Calculated properties

- ZnPbSSe [R3m, #160]: GGA-PBEsol (remark: without LO-TO splitting) highest Γ-point phonon frequency 213 cm⁻¹
- CsYCdCl6 [P312, #149]: DD-PBE0 computed bandgap energy 7.45 eV
- Sc2IrNi2Pt [P1, #1]: r²SCAN electronic density of states near the Fermi level (within about 0.4 eV) 0.827 states/eV per atom, energy relative to the ordered C2/m structure 21.05 meV per atom
- Hg3S2Se [R3m, #160]: HSE12s computed bandgap energy 0.17 eV
- RbPbBi [P6_3mc, #186]: rSCAN (remark: doubtful) electron effective mass m* 0.19 m0
- manganese tetraboride (MnB4) [Pnnm, #58], +2.25% uniaxial strain along [100]: vdW-DF2 net spin moment 0.11 μB/atom
- Hf3Ti2S5Se5 [Cm], -3% biaxial strain in the (010) plane: BEEF-vdW strain-induced change in total energy 10.12 meV per atom, mean in-plane stress σ∥ (positive = tensile) -2.200 GPa
- C14H14N4O6 [P-1, #2], at 1.5 GPa: GW (G0W0@PBE) computed min. direct gap 4.349 eV